Ge(100)-(2×1), with one H on each dimer atom, O atom (bonded to 2 Ge of the surface) of reacted RuO4 (split into GeHO3Ru (with GeH from the slab, on Ge) and O (on Ge)), coverage 0.78 per nm²; PBEsol ΔSCF on r2SCAN+rVV10 geometries (remark: not checked against measurements; other products may be lower); core-level O 1s binding-energy shift (relative to O bonded to Ru in gaseous RuO4): -4.92 eV
In₂O₃ in the amorphous state, O atom (neighbours In at 2.05 Å (which has 6 O), In at 2.13 Å (6 O), In at 2.14 Å (6 O)), sample 6, generated by quenching, no defect introduced, smeared by 1 eV, energy axis anchored to the peak position measured for ZnO; LAK with a full core hole on r2SCAN geometries (remark: not checked against measurements; a learned potential made the glass); peak cross-section of the O K-edge absorption (1st of 3 peaks): 0.81 Mb; peak cross-section of the O K-edge absorption (2nd of 3 peaks): 0.90 Mb; peak cross-section of the O K-edge absorption (3rd of 3 peaks): 0.70 Mb